We ran r2SCAN+D3(BJ)-ATM on a 2D form of monoclinic Ta2Pt3S2Se8 (C2/m, no. 12) (thickness of 2 layers) and found that its density of states within about 0.2 eV of the Fermi energy is 0.239 states/eV per atom.

When a (100)-oriented orthorhombic CuSn2 surface (Pnma, no. 62) (8.0 Å slab) is calculated with r2SCAN+SOC (remark: doubtful: it includes the strain energy of another functional's geometry), the surface formation energy is 0.59 J/m².

We ran r2SCAN on a (001)-oriented tetragonal ordered Cd0.8Hg0.2O surface (I4/m, no. 87) (9.4 Å slab) and found that its mean nearest-neighbour distance is 2.329 Å, its slab thickness d between the centres of the outermost atoms is 7.265 Å and its shortest interatomic distance d_min is 2.311 Å.

We ran r2SCAN on a neutral Al-on-Sr antisite in SrAl (Cmcm) (32-atom cell) and found that its average displacement of first-nearest-neighbor atoms away from the defect site is -0.064 Å and its largest atomic shift in the host crystal is 1.361 Å.

When a Hf dopant on a La site (Hf_La) in rhombohedral MgLa2SnO6 (R-3, no. 148) (site fraction 1/6) is calculated with rSCAN, the total spin moment m_s of the cell is 1 μ_B and the maximum spin magnetic moment on a single atom is 0.354 μ_B.

When a sheet of SnTeS4 (Pmn21) (2 layers) is calculated with PBEsol+D3(BJ), the EA is 5.18 eV.

When the (010) surface of La2ZnIrO6 (P21/c) (5.7 Å film) is calculated with HSE12s, the magnetic moment is 0.10 Bohr magnetons per atom.

We ran r2SCAN on orthorhombic V5Mn6Ge (Cmmm, no. 65) (remark: doubtful) and found that its V/N is 13.5 Å³/atom.